- amorphous InGaZnO4 of low density (5.53 g/cm³), O atom (bonded to 2 Ga and 1 Zn; 1.77 Å from the defect) at interstitial H (charge -1; as a hydroxyl; nearest metals Ga at 2.4 Å, In at 2.6 Å, In at 2.8 Å, Ga at 2.8 Å and In at 2.8 Å): r2SCAN (remark: such values missed their lab check; a learned potential made the glass; the structure isn't a minimum in HSE06; metals trap two of the electrons, and in HSE06 such forms are almost never as stable as charge +1; includes a lasting rearrangement of the glass) nuclear quadrupole coupling constant C_Q of ¹⁷O 4.68 MHz, EFG asymmetry parameter η 0.53